First-principles data

rev-vdW-DF2 run on pristine (110) facet of Mo, ordered monolayer of the carboxylic acid C12H22O2 (R-COOH → RCOO* + ½ H2, R = undec-10-enyl), 3.58 × 10¹⁴ molecules/cm², 1 per cell (remark: not checked against measurements) finished: work function Φ of the uncoated substrate = 4.86 eV
optB88-vdW on rev-vdW-DF2 geometries run on pristine TiN(100), ordered monolayer of the sulfonic acid C18H38O3S (R-SO3H → RSO3* + ½ H2, R = octadecyl), 3.74 × 10¹⁴ molecules/cm², 1 per cell (remark: not checked against measurements; noisy by about 0.05 eV) finished: work function Φ of the uncoated substrate = 3.20 eV
rev-vdW-DF2 run on bare CoSi2(111), ending in a Si-Co-Si trilayer, ordered monolayer of the phosphonic acid C4H11O3P (R-PO(OH)2 → RPO3H* + ½ H2, R = butyl), 3.28 × 10¹⁴ molecules/cm², 2 per cell (remark: not checked against measurements) finished: work function Φ of the uncoated substrate = 5.32 eV
optB88-vdW on rev-vdW-DF2 geometries run on pristine RuO2(110), ordered monolayer of the sulfonic acid C12H26O3S (R-SO3H → RSO3* + H*, R = dodecyl, H* on a surface anion), 3.4 × 10¹⁴ molecules/cm², 2 per cell (remark: not checked against measurements; r2SCAN+rVV10's magnetism here may be an artefact; noisy by about 0.05 eV) finished: work function Φ of the uncoated substrate = 5.76 eV
rev-vdW-DF2 run on pristine (111) facet of Al, ordered monolayer of the thiol C8H18S (R-SH → RS* + ½ H2, R = octyl), 3.63 × 10¹⁴ molecules/cm², 1 per cell (remark: not checked against measurements) finished: work function Φ of the uncoated substrate = 4.25 eV
optB88-vdW on rev-vdW-DF2 geometries run on β-Mo2N, clean (001) surface, ordered monolayer of the carboxylic acid C19H38O2 (R-COOH → RCOO* + ½ H2, R = octadecyl), 5.54 × 10¹⁴ molecules/cm², 1 per cell (remark: not checked against measurements; r2SCAN+rVV10's magnetism here may be an artefact; noisy by about 0.05 eV) finished: work function Φ of the uncoated substrate = 4.15 eV
optB88-vdW on rev-vdW-DF2 geometries run on pristine (111) facet of Pt, ordered monolayer of the carboxylic acid C9H18O2 (R-COOH → RCOO* + ½ H2, R = octyl), 4.28 × 10¹⁴ molecules/cm², 2 per cell (remark: not checked against measurements; noisy by about 0.05 eV) finished: work function Φ of the uncoated substrate = 5.99 eV
optB88-vdW on rev-vdW-DF2 geometries run on pristine (110) facet of Ta, ordered monolayer of the alkyne C14H26 (R-C≡CH → RCC* + ½ H2, R = dodecyl), 5.21 × 10¹⁴ molecules/cm², 2 per cell (remark: not checked against measurements; noisy by about 0.05 eV) finished: work function Φ of the uncoated substrate = 4.99 eV
rev-vdW-DF2 run on pristine (110) facet of Cu, ordered monolayer of the amine C18H39N (R-NH2 → RNH2*, R = octadecyl), 5.58 × 10¹⁴ molecules/cm², 1 per cell (remark: not checked against measurements) finished: work function Φ of the uncoated substrate = 4.72 eV
rev-vdW-DF2 run on bare θ-TaN(0001), ending in Ta, ordered monolayer of the amine C10H6F17N (R-NH2 → RNH2*, R = 1H,1H,2H,2H-perfluorodecyl), 3.36 molecules per nm², 1 per cell (remark: not checked against measurements) finished: work function Φ of the uncoated substrate = 5.26 eV
optB88-vdW on rev-vdW-DF2 geometries run on bare ZrN(100), ordered monolayer of the phosphonic acid C6H7O3P (R-PO(OH)2 → RPO3H* + ½ H2, R = phenyl), 4.77 molecules per nm², 2 per cell (remark: not checked against measurements; noisy by about 0.05 eV) finished: work function Φ of the uncoated substrate = 2.72 eV
optB88-vdW on rev-vdW-DF2 geometries run on pristine (110) facet of Nb, ordered monolayer of the thiol C10H5F17S (R-SH → RS* + ½ H2, R = 1H,1H,2H,2H-perfluorodecyl), 2.61 × 10¹⁴ molecules/cm², 1 per cell (remark: not checked against measurements; noisy by about 0.05 eV) finished: work function Φ of the uncoated substrate = 4.71 eV
optB88-vdW on rev-vdW-DF2 geometries run on pristine RuAl(110), ordered monolayer of the phosphonic acid C11H26NO3P (R-PO(OH)2 → RPO3H* + ½ H2, R = 11-aminoundecyl), 3.19 × 10¹⁴ molecules/cm², 2 per cell (remark: not checked against measurements; r2SCAN+rVV10's magnetism here may be an artefact; noisy by about 0.05 eV) finished: work function Φ of the uncoated substrate = 4.92 eV
optB88-vdW on rev-vdW-DF2 geometries run on pristine NiAl(110), ordered monolayer of the phosphonic acid C10H6F17O3P (R-PO(OH)2 → RPO3* + H2, R = 1H,1H,2H,2H-perfluorodecyl), 2.89 × 10¹⁴ molecules/cm², 1 per cell (remark: not checked against measurements; noisy by about 0.05 eV) finished: work function Φ of the uncoated substrate = 4.90 eV
optB88-vdW on rev-vdW-DF2 geometries run on pristine (0001) facet of Re, ordered monolayer of the thiol C12H26S (R-SH → RS* + ½ H2, R = dodecyl), 3.81 × 10¹⁴ molecules/cm², 1 per cell (remark: not checked against measurements; noisy by about 0.05 eV) finished: work function Φ of the uncoated substrate = 5.26 eV
optB88-vdW on rev-vdW-DF2 geometries run on pristine (110) facet of W, ordered monolayer of the carboxylic acid C7HF5O2 (R-COOH → RCOO* + ½ H2, R = pentafluorophenyl), 2.83 × 10¹⁴ molecules/cm², 1 per cell (remark: not checked against measurements; noisy by about 0.05 eV) finished: work function Φ of the uncoated substrate = 5.07 eV